KBO2 (No. 167) was studied in r2SCAN+rVV10, where its density equals 2.47 g/cm³, its energy above competing phases equals -44 meV/atom and its cohesive energy equals 5.73 eV/atom. In experiments on it, the density is 2.3 g/cm³ (298 K).

Within r²SCAN, BeB2O4 (Cmc21) is found to have a density of 3.26 g/cm³ and a cohesive energy of 6.53 eV/atom.

LiBaAs (P-6m2) was studied in r²SCAN, where its density equals 4.46 g/cm³, its energy above competing phases equals 44 meV/atom and its cohesive energy equals 3.30 eV/atom.

Within r2SCAN+U+rVV10, TiVBr6 (C2) is found to have a density of 4.28 g/cm³ and an energy above competing phases of 4 meV/atom.

Within PBEsol, TiNb2Ru3As3 (Amm2) is found to have a density of 9.40 g/cm³ and a states at Fermi level of 0.85 per eV per atom.

TiVCr2C4 (P-3m1) was studied in r²SCAN, where its density equals 5.87 g/cm³, its energy above competing phases equals 107 meV/atom, its cohesive energy equals 6.14 eV/atom and its states at Fermi level equals 0.43 per eV per atom.

Within r2SCAN+rVV10, Tl2GeBr6 (No. 225) is found to have a density of 6.06 g/cm³, an energy above competing phases of 36 meV/atom and a cohesive energy of 2.72 eV/atom.

Within r2SCAN+D4, Hg3MoO4 (No. 12) is found to have a density of 8.37 g/cm³ and an energy above competing phases of 43 meV/atom.

TiNbC2 (No. 166) was studied in PBE, where its density equals 6.37 g/cm³, its energy above competing phases equals -19 meV/atom, its cohesive energy equals 7.72 eV/atom and its states at Fermi level equals 0.32 per eV per atom.

Within r²SCAN, Li4GeS4 (No. 2) is found to have a density of 2.21 g/cm³ and a cohesive energy of 3.60 eV/atom. Measurements on Li4GeS4 (orthorhombic, Pnma) find a density of 2.255 g/cm³ (calculated from X-ray cell).

Within r²SCAN, CsTi2F7 (No. 123) is found to have a density of 3.55 g/cm³, an energy above competing phases of 71 meV/atom and a cohesive energy of 5.13 eV/atom.

Within r2SCAN+rVV10, MgRuBr4 (No. 43) is found to have a density of 5.25 g/cm³, an energy above competing phases of 153 meV/atom and a cohesive energy of 3.29 eV/atom.